Calculated properties

HSE06 on r2SCAN geometries gives an O atom (bonded to 1 In and 3 Ga; 2.55 Å from the defect) at an O vacancy holding two H (charge 0; as two H on metals; the missing O was bonded to 3 In and 1 Zn; nearest metals Zn at 1.9 Å, In at 2.2 Å, In at 2.2 Å, In at 2.3 Å and Ga at 3.1 Å) in amorphous InGaZnO4 generated with a cooling rate of 3 K/ps (remark: such values missed their lab check; a learned potential made the glass) a quadrupole coupling C_Q of ¹⁷O of 2.56 MHz. PBEsol on r2SCAN+rVV10 geometries predicts that the short-circuited TaC(111)/wz-Al0.75Sc0.25N(0001)/TaC(111) heterostructure with each electrode terminated by its C plane (8 cation planes thick, ordered alloy with zigzag chains of the rarer cation, rock-salt TaC strained to fit the film, abrupt single-domain model) (remark: the same calculation in HSE06 missed its lab check) has an electron barrier (interface that the polarization points away from) of 1.77 eV, an electron barrier (interface that the polarization points toward) of 2.47 eV, a hole barrier (interface that the polarization points away from) of 1.92 eV and a hole barrier (interface that the polarization points toward) of 1.22 eV. r2SCAN on r2SCAN+rVV10 geometries predicts that a surface O atom (bonded to H and Al, and to Ti of the adsorbate; 0.7 Å below the adsorbate-free surface's top heavy atom) beside intact adsorbed TiI4 on a-Al2O3 (7.2 OH/nm²) (coverage 0.90 per nm²) (remark: one small patch, and a learned potential made the glass; the surface is metastable, as it has a lower form; partly dissociated, with a bond stretched by over 18%; a bond of the surface opens) has a Bader charge of O (ground state) of -1.36 e and a Bader charge of O (with the core hole, counting its charge) of -0.93 e. LAK on r2SCAN geometries predicts that an In atom (bonded to 6 O; 2.87 Å from the defect) at interstitial H (charge +1; as a hydroxyl; nearest metals In at 2.5 Å, In at 2.7 Å, In at 2.8 Å, Zn at 2.8 Å and In at 2.9 Å) in amorphous multicomponent oxide with In, Ga and Zn cations in a mole ratio of 2:1:2 (remark: such values missed their lab check, which had only other elements; a learned potential made the glass; includes a lasting rearrangement of the glass) has a quadrupole coupling C_Q of ¹¹⁵In of 173 MHz. r2SCAN+rVV10 gives an N atom (in C6H18HfN3; bonded to 2 C and Hf; accepting an H bond from O; one of 3 alike) of the adsorbed product of the step O-H* + Hf(NMe2)4 → O-Hf(NMe2)3* + HNMe2 on (OH + H)/GaAs(110) (one Ga-OH bond per top Ga, one As-H bond per top As) (coverage 0.74 per nm²) (remark: the surface is metastable, as it has a lower form; the product may have lower forms) a shortest bond length N-C of 1.45 Å, a longest bond length N-C of 1.46 Å, a bond length N-Hf of 2.07 Å, a hydrogen-bond length from H to its acceptor (accepted from O) of 2.14 Å and a height above the adsorbate-free surface's top heavy atom of 2.0 Å. r2SCAN ΔSCF on r2SCAN+rVV10 geometries gives a Cl atom (in Cl5Si2; bonded to Si; one of 5 alike) of the adsorbed product of the step Si-H* + Si2Cl6 → Si-Si(SiCl3)Cl2* + HCl (SiCl3 = trichlorosilyl) on Si(100)-(2×1):H with H–Si–Si–H dimers (coverage 0.85 per nm²) (remark: its lab check passed, but had no case like this; the product may have lower forms) a core-level Cl 2p3/2 binding energy (from the vacuum level of the adsorbate-free surface, calibrated to one measured line) of 204.91 eV. DFT (r2SCAN) predicts that the O–vacancy complex in Os (P63/mmc) (O next to 3 Os) has a Bader charge of O of -0.85 e and a Bader volume of O of 8.6 Å³. rev-vdW-DF2 predicts that H2* dissociation to 2 H* on N(CH3)2/Mo(110) at a coverage of 4.5 N(CH3)2/nm² (1.12 nm² cell) (remark: not checked against measurements; it may split as it lands) has a reaction energy (each species adsorbed separately) of -1.36 eV. rev-vdW-DF2 predicts that the band of the torsion of OH bonded to Hf (3 modes per cell) on hydroxylated monoclinic HfO2(-111), with 2.3 terminal OH and 2.3 bridging OH per nm² (1.3 nm² cell) (remark: such values missed their lab check in r2SCAN+rVV10) has a harmonic wavenumber (intensity-weighted mean) of 531 cm-1. r2SCAN+rVV10 gives the reaction Br(g) → Br(surface) on initially unpassivated platinum (111) surface with bromine adsorbed to an areal density of 1.2 atoms/nm² (0.80 nm² cell) (remark: this method missed its lab check; r2SCAN+rVV10's magnetism here may be an artefact) a mean reaction energy (from zero up to this coverage) of -2.94 eV. rev-vdW-DF2//r2SCAN+rVV10 gives an inhibitor layer of acetic acid (bound by AcOH + OH* → C2H3O2* + H2O) on amorphous WO3 with 4.1 OH per nm² (a model of tungsten's native oxide) (1.46 nm² cell) (remark: r2SCAN+rVV10 missed its lab check on layers' densities and losses; another form might fill its gaps; one patch of a glass that a learned potential made) a reaction energy per added molecule (from 2.7 to 3.4 per nm²) of 0.35 eV and a reaction energy per added molecule (from 3.4 to 4.1 per nm²) of 0.55 eV. DFT (r2SCAN) gives As substituting for Si at the coincidence interface of C54 TiSi2(001) with bcc Ta(110) (one solute atom per 1.18 nm², matched at 6:15 surface cells, rotated by 10.7°, Ta strained by 1.6% and 0.2%, with a the shortest axis and c the longest) (remark: not checked against measurements; an idealized interface, with no sites tried inside the Ta; the conductor would break within itself first) a free-surface segregation energy from a substitutional site in bulk TiSi2 (negative if bound) (solute on the Ta fracture surface) of -1.28 eV. PBE0-D3(BJ)//ωB97X-D3(BJ) gives the splitting of a free MoCl(OH) molecule into neutral Mo(OH) and Cl fragments (remark: not checked against measurements) a bond dissociation energy at 0 K of 4.20 eV. rev-vdW-DF2//r2SCAN+rVV10 gives the reaction O-Si(nPr)(OMe)2* + H2O + H2O → O-Si(nPr)(OH)(OMe)* + MeOH + H2O (co-reactant's ligand exchange; following O-H* + Si(nPr)(OMe)3 → O-Si(nPr)(OMe)2* + MeOH; the grafted Si is bonded to one O of the surface) on α-cristobalite SiO2(101) with 4.9 single silanols per nm² (1.63 nm² cell) (remark: r2SCAN+rVV10 missed its lab check on barriers) an activation barrier (from the adsorbed state) of 1.33 eV, a transition-state energy (relative to the separated reactants) of 0.19 eV, a reverse barrier (from the adsorbed products) of 1.08 eV and an overall barrier (largest rise from any state to a later one, desorption included) of 1.33 eV. HSE06 on r2SCAN+rVV10 geometries predicts that a free-standing (001) film of 4 cation layers cut from polar orthorhombic (Pca21) Hf0.5Zr0.5O2 (polar axis c, Hf and Zr in alternate planes, with 1 × (F⁻ added on the positive face and O replaced by F on the negative face) per 26 Å² cell) (remark: not checked against measurements; the k-mesh can miss a band edge) has an electron affinity (from the bulk band edge, polarization's positive face) of 1.93 eV and an electron affinity (from the bulk band edge, polarization's negative face) of 2.95 eV. r2SCAN+rVV10//rev-vdW-DF2 predicts that CN adsorbed on Rh(111) precovered with 6.0 N per nm² (1.01 nm² cell) (remark: the same calculation in rev-vdW-DF2 missed its lab check on clean surfaces; the layer has a lower arrangement that the search missed; the slab's lower magnetic state isn't used) has a formation energy (against CH4(g), NH3(g) and H2(g)) of 2.89 eV and a change in adsorption energy from the clean surface (positive if weaker) of 0.57 eV.